Computed values

formula & space group & case & functional & remark & result \\
\hline
In4AlGaTe2Se4 & Cm & - & r2SCAN+D3(BJ) & - & ΔE$_f$ -0.58 eV per atom \\
CaCoNi$_2$Ga$_4$(11$\bar{2}$0) surface & R$\bar{3}$m & 10.0 Å film & HSE06 & - & vacuum work function 4.22 eV \\
Co$_8$Si & I4/mmm & Fe$_\text{Co}$ (next to 11 Co and 1 Si), 1 in 24 & GAM & - & D(E) averaged from about 0.4 eV below to about 0.4 eV above E$_F$ 1.074 states/eV per atom; spin polarisation of the electronic states near the Fermi level -70.05 %; net magnetic moment of the simulation cell (spin only) 40.76 μB; maximum site-projected spin moment 2.760 μB \\
ZrMnGe & - & (001)-oriented film, about 14 Å thick (on the ordered crystal's own axes), with Hf for the outermost Zr & r2SCAN & - & calculated bandgap energy 0.00 eV \\
CdCN$_2$ & R$\bar{3}$m & - & rev-vdW-DF2 & - & calculated largest E$_g$ near the Fermi energy 2.303 eV; calculated energy separation between the highest filled and lowest empty states 2.303 eV \\
Pd$_8$ZnIn$_2$ & C2/m & - & PBEsol & - & Debye temperature Θ$_D$ from the average sound velocity 280.7 K \\
SrRhZn(110) surface & Pnma & 7.7 Å film & r2SCAN+D3(BJ)-ATM & - & calculated bandgap energy 0.00 eV \\
Ag$_2$CdSiSe$_4$ & I$\bar{4}$2m & Sb$_\text{Cd}$, 1 in 4 & BEEF-vdW & doubtful & net magnetic moment of the simulation cell (spin only) 0.273 μB; maximum site-projected spin moment 0.066 μB \\
PtNiCu$_2$ & I$\bar{4}$m2 & - & LDA & doubtful: the average over energy may be far from the value at the Fermi level itself, and can even change the other way & D(E) averaged from about 0.4 eV below to about 0.4 eV above E$_F$ 1.165 states/eV per atom \\
VCo$_2$Sn$_3$ & Cmmm & - & r2SCAN & - & mean atomic volume 18.8 Å3/atom \\
beta-UNiO$_4$ & - & V$_\text{O}^{0}$ (next to 1 Ni and 2 U), 24-atom cell & DD-r2SCANH & doubtful: the moment doesn't fit the electron count, so bands are partly filled on this k-mesh & calculated largest E$_g$ near the Fermi energy 0.569 eV; calculated energy separation between the highest filled and lowest empty states 0.000 eV; net magnetic moment of the simulation cell (spin only) 6.25 μB; maximum site-projected spin moment 1.689 μB \\
Ti$_2$Sn(001) surface & Pnma & 4.3 Å film & PET-OMat-S (machine-learned potential) & - & surface formation energy 1.54 J/m^2 \\
SrAg$_3$Se$_3$ & R$\bar{3}$ & Bi$_\text{Ag}$, 1 in 12 & r2SCAN & - & substitutional energy -0.84 eV \\
Sc$_2$RuIr & Fm$\bar{3}$m & - & PBEsol+DMFT & - & largest paramagnetic-state d-shell local moment at long times 0.053 μB; max. d-shell μ$_{inst}$ 1.420 μB; quasiparticle mass enhancement 1.042 \\
Na$_2$AgTlF$_6$ & R3 & Tl$_\text{i}^{0}$, 30-atom cell & PBEsol+D3 & doubtful & net magnetic moment of the simulation cell (spin only) 0.024 μB; maximum site-projected spin moment 0.007 μB \\
BaSr$_2$Zn & C2/m & In$_\text{Zn}$, 1 in 8 & vdW-DF2 & doubtful: it includes the strain energy of another functional's geometry & substitutional energy -0.16 eV \\